Computed values

compound, symmetry, system, method, result
Si3GeS4Se4, P1, -, DFT (LDA), energy of mixing from GeSSe and SiSSe in the Pc structure 5.475 meV/atom
L12 AuCu3(111) surface, -, film 4.3 angstroms in thickness, EAM (force field), surface energy 1.37 J/m²